{"compound": "Pt6Ni5Al", "space_group": "C2/m", "method": "r2SCAN", "remark": "doubtful: it includes the strain energy of another functional's geometry", "formation energy per atom [eV atom⁻¹]": -0.32}
{"compound": "KNa5P2", "space_group": "P-6m2, No. 187", "method": "SevenNet-0 (machine-learned potential)", "formation energy per atom [eV atom⁻¹]": -0.26}
{"compound": "W3GeSi5", "space_group": "I4mm, No. 107", "method": "HSE06", "remark": "doubtful: it includes the strain energy of another functional's geometry", "formation energy per atom [eV atom⁻¹]": -0.29}
{"compound": "TlGaSe2", "space_group": "I4/mcm", "method": "PBEsol+D3", "formation energy per atom [eV atom⁻¹]": -0.60}
{"compound": "Zn3V2O8", "space_group": "Cmce", "method": "r2SCAN+D3(BJ)", "formation energy per atom [eV atom⁻¹]": -2.15}
{"compound": "CaCu2Ge", "space_group": "P6_3/mmc, No. 194", "method": "OFR2", "remark": "doubtful: it includes the strain energy of another functional's geometry", "formation energy per atom [eV atom⁻¹]": -0.28}
{"compound": "Ba2Mg2Au2SiGe3", "space_group": "C2, No. 5", "method": "OFR2", "remark": "doubtful: it includes the strain energy of another functional's geometry", "formation energy per atom [eV atom⁻¹]": -0.55}
{"compound": "TiNbAu", "space_group": "P4/nmm, No. 129", "method": "r2SCAN+SOC", "remark": "doubtful: it includes the strain energy of another functional's geometry", "formation energy per atom [eV atom⁻¹]": -0.34}
{"compound": "Li3Ag2O4", "space_group": "C2/m, No. 12", "method": "PBEsol", "formation energy per atom [eV atom⁻¹]": -1.05}
{"compound": "Sc2CuGa3", "space_group": "P3m1, No. 156", "method": "PBEsol", "formation energy per atom [eV atom⁻¹]": -0.61}
{"compound": "K2RuCl4Br2", "space_group": "I4/mmm, No. 139", "method": "r2SCAN", "formation energy per atom [eV atom⁻¹]": -1.40}
{"compound": "Ti6Ir7Al16", "space_group": "Fm-3m, No. 225", "method": "r2SCAN", "formation energy per atom [eV atom⁻¹]": -0.84}
{"compound": "Mo2ReS5Te", "space_group": "Cm, No. 8", "method": "r2SCAN+D3(BJ)-ATM+SOC", "remark": "doubtful: it includes the strain energy of another functional's geometry", "formation energy per atom [eV atom⁻¹]": -0.73}
{"compound": "Ga4Se3S", "space_group": "P-6m2, No. 187", "method": "r2SCAN", "remark": "doubtful: it includes the strain energy of another functional's geometry", "formation energy per atom [eV atom⁻¹]": -0.70}
{"compound": "K2Li4LuScSb4", "space_group": "C2/m, No. 12", "method": "LDA", "remark": "doubtful: it includes the strain energy of another functional's geometry", "formation energy per atom [eV atom⁻¹]": -0.74}
{"compound": "ZrNb3Ru", "space_group": "R3m, No. 160", "method": "PET-OMAD-S (machine-learned potential)", "formation energy per atom [eV atom⁻¹]": -0.13}